{"formula": "CuAl2", "sg": "I4/mcm", "case": "Ti-N pair (Ti on Al's site and interstitial N), θ phase structure, 96-site supercell, 3.99 Å apart, sharing no host neighbours, N beside 4 Al", "xc": "r²SCAN", "nearest N–Al separation [Å]": 1.87}
{"formula": "Ti₂AlC", "sg": "P6₃/mmc, no. 194", "case": "Nᵢ migration, at the energy maximum along the (001) in-plane migration path, 1 Al and 2 Ti around N", "xc": "r²SCAN", "nearest N–Al separation [Å]": 1.81, "nearest N–Ti separation [Å]": 1.90, "N offset from the nearest ideal Al position [Å]": 1.42, "N hop length [Å]": 1.82}